With r2SCAN+rVV10, we obtain for HNMe2 adsorbed on fluorinated α-Al2O3(1-102), with 8.2 terminal F and 8.2 bridging F per nm² (coverage 0.82 per nm², intact) (remark: the surface is metastable, as it has a lower form; a bond of the surface opens) a length of the shortest adsorbate-to-surface N-Al bond of 1.95 Å, a min. d(H···F), H-bond with the adsorbed molecule's N-H as the donor of 1.93 Å, a largest change in C-N bond length on adsorption of 0.047 Å, a largest change in C-H bond length on adsorption of -0.016 Å and a largest change in N-H bond length on adsorption of 0.011 Å.